With PET-OMAD-S+D3(BJ) (machine-learned potential), we obtain for trigonal ordered In0.5Ga0.5P (space group P3m1) a formation energy of -0.23 eV/atom.